Simulation summary

At the PBEsol level, AlInS3 in P63/mmc (+1% strain applied along the [11-20] axis) (remark: without LO-TO splitting) shows a highest optical phonon frequency at Γ of 446 cm^-1.

According to PET-MAD-S 1.6 (machine-learned potential), elpasolite Cs2NaBiF6 in Fm-3m (on the lattice of Cs2NaYF6) (remark: without LO-TO splitting) has a highest optical phonon frequency at Γ of 460 cm^-1.